{"compound": "alpha-cristobalite SiO₂ (101) surface carrying 4.9 × 10¹⁴ single silanols/cm²", "system": "band of the La-O stretch of O bonded to Hf and La (mixed with the skeletal bend at Hf bonded to three N and O; 2 modes per cell) at the reacting site after the step La-O-H* + Hf(NMe2)4 → La-O-Hf(NMe2)3* + HNMe2 (earlier: LaCp3 binds at O-H and loses Cp as CpH, then H2O replaces the grafted group's Cp with OH, releasing CpH (twice)), simulation cell of 1.6 nm²", "method": "r2SCAN+rVV10", "remark": "such values missed their lab check in r2SCAN+rVV10; other bonds also changed, which the equation doesn't show; the product may have lower forms; less sure, as it couples to atoms that were held", "mean harmonic wavenumber weighted by IR intensity [1/cm]": 434, "vibrational wavenumber in the harmonic approximation with hydrogen exchanged for deuterium [1/cm]": 391}